Simulation summary

Compound & Symmetry & System & Method & Remark & Result & measured \\
\hline
Hf3Ti2Se9Te & P3m1 & V substituting for Hf (site 1 of 3), 1 in 9 & PET-OMat-S (machine-learned potential) & doubtful: it includes the strain energy of another functional's geometry & substitution energy 2.31 eV & - \\
tetragonal strontium hafnium oxide & - & Mn_Hf, sublattice concentration 1/6 & DFT-r2SCAN & - & a 5.679 Å; cell parameter along the c axis 8.176 Å; mean distance between the dopant and its 6 nearest neighbours 1.927 Å; lattice volume change on a per-atom basis -3.589 % & - \\
Ru-Cu-Al compound RuCu3Al4 & P4/mmm & v_Cu[0] (site 2 of 3), 32-atom supercell & TM & - & average DOS within approximately ±0.4 eV of the Fermi level 0.351 states/eV per atom & - \\
Mo3Si4Ge2 & C2 & - & HSE03 & - & strong optical absorption onset E_onset at 10 μm⁻¹ 1.385 eV; reflectance (589 nm) 55.91 %; optical constant n at 589 nm 5.766; Im(ñ) at 589 nm 2.557; optical constant n at 193 nm 2.745; Im(ñ) at 193 nm 3.692 & - \\
Ta-W compound TaW3 & P4/mmm & Mo_W (next to 8 W), sublattice concentration 1/24 & r²SCAN+D3(BJ)+SOC & - & average DOS within approximately ±0.4 eV of the Fermi level 0.368 states/eV per atom & - \\
Cu-Sn compound Cu2Sn3 & - & slab cut parallel to the (0001) plane, ≈8 Å thick, Cu → Au substitution at the outermost Cu sites & DFT-PBEsol & - & mean nearest-neighbor separation 2.595 Å; thickness t measured between outermost atomic centres 7.543 Å; d_NN between a substituted site and the rest of the film 2.513 Å & - \\
Ca4YSe5 & I4/m & - & SevenNet-0 (machine-learned potential) & - & heat of formation -2.01 eV per atom & - \\
ScCu3Ga2 & P63/mmc & Hf substituting for Sc, 1 in 6 & DFT-r2SCAN & - & average DOS within approximately ±0.4 eV of the Fermi level 0.334 states/eV per atom & - \\
monoclinic distrontium silicate & - & - & rMS-RPBEl & - & heat of formation -2.90 eV per atom & formation enthalpy -2329 kJ/mol (monoclinic) \\
Pb6SeTe5 & Pmmm & Sb substituting for Te (site 3 of 3), 1 in 10 & DFT-HSE06 & - & calculated widest band gap in the vicinity of the Fermi level 0.663 eV; calculated HOMO-LUMO gap 0.000 eV & - \\
Ir-Co-Ni-Al compound IrCoNi2Al4 & I4mm & (100) facet, 4.0 Å thick & DFT-PBEsol & - & average DOS within approximately ±0.2 eV of the Fermi level 0.747 states/eV per atom & - \\
Ag-Cu-Al compound AgCu3Al6 & P3m1 & Pb_Al (site 2 of 6), sublattice concentration 1/18 & r²SCAN+SOC & - & substitution energy 1.37 eV & - \\